Al diffusing along the (10-11)[1-210] STGB of hcp Ru | GGA-PBEsol (remark: the same calculation in r2SCAN missed its lab check) | energy of the substitutional Al above the most stable state of Al there 0.00 eV | energy of the pair of substitutional Al and a vacancy on Ru sites above the most stable state of Al there 2.09 eV